Calculated properties

Within r2SCAN meta-GGA, TiNb2WCo2 in I4mm is found to have a volume of 14.7 Å³ per atom.